InGaP₂ (indium gallium phosphide) in P-4m2, no. 115, at the lattice parameters of InGaAs₂; PET-OMAD-S+D3(BJ) (machine-learned potential); frequency of the lowest Γ-point optical mode (negative values denote imaginary frequencies) 79.15 cm^-1
spinel In₂ZnO₄ in Fd-3m, no. 227; DFT (PBEsol); computed minimum direct band gap 1.085 eV
Cd₂ZnTe₃ (cadmium zinc telluride) in Cm, no. 8, Cm-type ordering; PET-MAD-S 1.6+D3(BJ) (machine-learned potential); bulk modulus K 43 GPa
B8 BeSe; r2SCAN meta-GGA; bulk modulus K 93 GPa; vs observed: BeSe (F-43m): bulk modulus = 92.2 GPa
MnSnO₃ (manganese tin oxide) in R3c, no. 161; rigid-ion Morse (force field); bulk modulus K 166 GPa; vs observed: MnSnO3 (perovskite structure, Pnma): bulk modulus = 196 GPa (powder, isothermal, zero-pressure value from 7-20 GPa data, derivative assumed 4, static compression)
TiHf2NbSi4 in Pmmm; DFT (PBEsol); average volume per atom 15.9 Å³ per atom
CuPt-ordered In₂PAs; DFT (PBEsol) (remark: doubtful); stiffness matrix element C44 25.07 GPa; VRH Poisson's ratio 0.294; Vickers hardness predicted by an empirical model 4.276 GPa; longitudinal wave speed cL in a polycrystal 4.321 km s⁻¹; S-wave velocity of the polycrystalline material 2.334 km s⁻¹; elastic Debye temperature θD 259.2 K
ZrHfO₄ (zirconium hafnium oxide) in P-4m2, no. 115, biaxially strained by +2% in the (001) plane; AM05; computed bandgap energy 3.84 eV
intermetallic PtFe₂ in C2/m, no. 12; DFT-LDA (remark: doubtful: it includes the strain energy of another functional's geometry); formation energy 0.03 eV/atom
LiYMn₂F₈ (lithium yttrium manganese fluoride) in I422, no. 97; PBE+U; net spin moment 0.00 μB per atom
InGa3O6 in R32; DFT (PBE) (remark: doubtful: it includes the strain energy of another functional's geometry); total energy with respect to the R3-ordered phase 0.526 meV per atom
Pb₃Se₂Te in C2/c, no. 15, biaxially strained by -2.4% in the (100) plane; MACE-MPA-0 (machine-learned potential); E_strain 6.512 meV per atom; average in-plane normal stress (+ tensile, − compressive) -1.370 GPa